Computed values

r2SCAN meta-GGA run on ordered Sn₀.₂₅Si₀.₇₅O₂ (Cmmm, #65) finished: crystallographic density D_x = 5.194 g/cm^3, average nearest-neighbor distance = 1.805 Å, cell parameter a = 6.021 Å, b lattice parameter = 6.212 Å, c-axis length = 5.657 Å, mean distance d_avg of the 6 nearest atoms from the Sn site = 2.003 Å